{"compound": "ordered Mg0.25Cd0.75Te", "space_group": "Cm, No. 8", "method": "DFT-r2SCAN", "V/N [Å3/atom]": 35}
{"compound": "CaLaPTe", "space_group": "R3m", "system": "(11-20) surface, 19.5 Å film", "method": "HSE12", "ionization potential (IP) [eV]": 4.4}
{"compound": "Na2SVO4F3", "space_group": "P-1, No. 2", "system": "neutral vacant O site (Va_O) (site 4 of 4), 44 atoms per supercell, pure elements as reference", "method": "DFT-r2SCAN", "defect formation energy [eV]": 2.8}
{"compound": "CsRbLi2Mo2O8", "space_group": "P3, No. 143", "method": "rSCAN", "remark": "doubtful: it includes the strain energy of another functional's geometry", "enthalpy of mixing ΔH_mix from the P63 end members RbLiMoO4 and CsLiMoO4 [meV per atom]": 1.650}
{"compound": "palladium tin selenide (PdSnSe2)", "system": "(11-20)-oriented film, around 8 Å in thickness, indices relative to the ordered structure's axes, outermost Sn exchanged for Ge", "method": "DFT-r2SCAN", "electronic density of states near the Fermi level (within about 0.2 eV) [states/eV per atom]": 0.572}
{"compound": "GdZnSn2 intermetallic", "space_group": "P4/nmm, No. 129", "method": "DFT-r2SCAN", "net magnetization [Bohr magnetons per atom]": 1.8}
{"compound": "CaLa2Cu4Si4", "space_group": "Immm", "system": "neutral Cu vacancy (4-fold site), 33-atom cell, from the pure elements", "method": "r²SCAN+SOC", "remark": "doubtful: it includes the strain energy of another functional's geometry", "defect formation energy [eV]": 1.3}
{"compound": "Pt5Ag3 intermetallic", "space_group": "Cmmm, No. 65", "system": "neutral vacant Ag site (Va_Ag) (next to 4 Ag and 8 Pt), cell size N_atoms = 32", "method": "DFT-PBEsol", "electronic density of states near the Fermi level (within about 0.4 eV) [states/eV per atom]": 0.888}